Computed values

Compound, System, Functional, Remark, Result
4H-SiC with a nitrided SiO2 dielectric on its polar faces, O atom (bonded to 2 Si at 1.59 to 1.60 Å with an angle of 138°; 4.8 Å from the defect's centre; 5.1 Å into the amorphous SiO2 from the interface at the Si face (0001) of 4H-SiC) at an O vacancy (charge 0; 2.3 Å into the amorphous SiO2 from the interface at the C face (000-1) of 4H-SiC) in a stack, PBEsol ΔSCF on HSE06 geometries, atoms' shifts narrowly missed their lab check; one small model of the interface, "ΔBE(O 1s) vs. the interior mean of defect-free amorphous SiO2 -0.20 eV; O 1s binding energy shift due to initial-state effects, relative to the line averaged over the interior of the amorphous SiO2 before the defect is introduced -0.23 eV; O 1s binding energy shift arising from final-state effects, relative to the average line inside the amorphous SiO2 in the absence of the defect 0.03 eV"
amorphous GaZnO_x (Ga/Zn = 5/1), "O atom (of a hydroxyl; neighbours Ga at 1.86 Å (which has 5 O), Ga at 1.94 Å (5 O); H at 0.997 Å; 1.0 Å from the defect) at interstitial H (charge +1; as a hydroxyl; nearest metals Ga at 2.3 Å, Ga at 2.3 Å, Ga at 2.5 Å, Ga at 3.3 Å and Ga at 3.3 Å)", r2SCAN ΔSCF, "a learned potential made the glass; without the cell's charged background, about 0.2 eV higher per unit of positive charge", O 1s core-level shift (CLS) from the mean O binding energy in the pristine film 1.13 eV